{"compound": "Pb7SnS6Se2", "space_group": "P2/m", "system": "+1.5% biaxial strain in the (100) plane", "method": "HSE06", "lattice constant a [Å]": 7.263, "lattice constant b [Å]": 4.305, "lattice constant c [Å]": 14.29, "density [g/cm³]": 7.236, "mean distance to the nearest neighbour [Å]": 2.983, "shortest distance from Pb to its first shell of neighbours [Å]": 2.959}
{"compound": "Rh2Ir3Pt3", "space_group": "C222, No. 21", "method": "r2SCAN", "lattice constant a [Å]": 5.462, "lattice constant b [Å]": 7.741, "lattice constant c [Å]": 5.469, "density [g/cm³]": 19.64, "mean distance to the nearest neighbour [Å]": 2.713}
{"compound": "TiSi3O8", "space_group": "P2/m, No. 10", "method": "r2SCAN", "lattice constant a [Å]": 4.285, "lattice constant b [Å]": 2.732, "lattice constant c [Å]": 8.650, "density [g/cm³]": 4.265, "mean distance to the nearest neighbour [Å]": 1.797, "β of the conventional cell [°]": 90.11}
{"compound": "Ag2CdGeS3Te", "space_group": "Cm, No. 8", "method": "HSE06", "lattice constant a [Å]": 8.327, "lattice constant b [Å]": 8.060, "lattice constant c [Å]": 7.247, "density [g/cm³]": 5.142, "mean distance to the nearest neighbour [Å]": 2.401}